First-principles data

According to r²SCAN ΔSCF on r²SCAN+rVV10 geometries, a Co atom (in C8H17CoN2; bonded to 2 N, and to 2 O of the surface) of the adsorbed product of the step O-H* + Co(iPr-amd)2 → O-Co(iPr-amd)* + HiPr-amd (iPr-amd = N,N'-diisopropylacetamidinato) on low-cristobalite SiO2 (101) facet terminated by single silanols at 4.9/nm² (surface coverage 0.61 nm⁻²) (remark: not checked against measurements; the product may have lower forms; about the mean of a spin-split line; functionals disagree widely; less sure for a transition metal in a compound) has an initial-state part of the Co 2p3/2 shift (relative to Co bonded to 7 C in gaseous CoCp(CO)2) of 0.01 eV.

According to r²SCAN ΔSCF on r²SCAN+rVV10 geometries, a Co atom (bonded to 4 C and Co) of intact adsorbed Co2(CO)8 on CoSi2(111) (bare, Si-Co-Si termination) (surface coverage 0.91 nm⁻²) (remark: its lab check passed, but had no case like this; at best metastable, as a reacted form is lower; less sure for a transition metal in a compound) has an initial-state component of the Co 2p3/2 binding energy shift with respect to the substrate line of 1.77 eV.